DFT results

crystal; symmetry; system; theory; atomic volume [Å³/atom]
Cd1 Ga1 Mg1 Ti1; No. 47; -; PBEsol; 17.4
Ag1 Al1 Mg1 Se3; No. 8; Cm configuration, 57% heteroatomic pairs; SevenNet-l3i5+D3(BJ) (machine-learned potential); 25.1
Lu1 Mg5; No. 123; -; WC; 23.1
Pt1 Se6 Te2 Zr3; No. 156; 4.5 GPa; rev-vdW-DF2; 23.1